Calculated properties

compound	method	remark	result
orthorhombic ZrPtGe(100)/cubic NaCl(100) stack	r2SCAN+rVV10	this method failed a lab check: work of separation	work of separation W_sep 0.838 J/m2
tetragonal ZnF2(100)/monoclinic NiWO4(010) stack	r2SCAN+rVV10	-	work of separation W_sep 0.671 J/m2; closest atomic contact across the interface 2.01 Å; interfacial dipole 0.508 eV
cubic Au(111)/orthorhombic ZnSiN2(010) stack, coincidence cell 2	r2SCAN+rVV10	this method failed a lab check: work of separation	work of separation W_sep 1.43 J/m2
cubic Al(110)/orthorhombic CsPbBr3(010) stack	r2SCAN+rVV10	this method failed a lab check: work of separation	work of separation W_sep 0.501 J/m2
hexagonal NbN(10-10)/cubic ScPt3(110) stack, coincidence cell 2	r2SCAN+rVV10	-	work of separation W_sep 3.03 J/m2; closest atomic contact across the interface 2.02 Å; CPD 0.765 eV
cubic PbTiO3(110)/rhombohedral LaAlO3(10-14) stack, coincidence cell 2	r2SCAN+rVV10	-	work of separation W_sep 3.16 J/m2; closest atomic contact across the interface 1.90 Å; interfacial dipole -1.33 eV
Pnma SrZrO3(001) on F-43m AlAs(110)	r2SCAN+rVV10	-	work of separation W_sep 1.84 J/m2; closest atomic contact across the interface 1.77 Å; interfacial dipole -1.48 eV
cubic ZrRu(100)/cubic BaS(100) stack	r2SCAN+rVV10	this method failed a lab check: work of separation	work of separation W_sep 1.52 J/m2
Pt(001)/CaZrO3(001)	r2SCAN+rVV10	this method failed a lab check: a work of adhesion's change between two substrates	work of separation W_sep 1.58 J/m2; Wad (capped at 2γ_metal) 1.58 J/m2; equilibrium contact angle 112 °
cubic BaS(100)/cubic PbTe(100) stack	r2SCAN+rVV10	-	work of separation W_sep 0.704 J/m2; closest atomic contact across the interface 3.14 Å; interfacial dipole -1.56 eV
orthorhombic SrSnO3(010)/cubic InP(100) stack, coincidence cell 2	r2SCAN+rVV10	-	work of separation W_sep 1.63 J/m2; closest atomic contact across the interface 2.13 Å; interfacial dipole 0.0872 eV
tetragonal ZrO2(100)/cubic CdTe(110) stack	r2SCAN+rVV10	-	work of separation W_sep 0.682 J/m2; closest atomic contact across the interface 2.23 Å; interfacial dipole -0.989 eV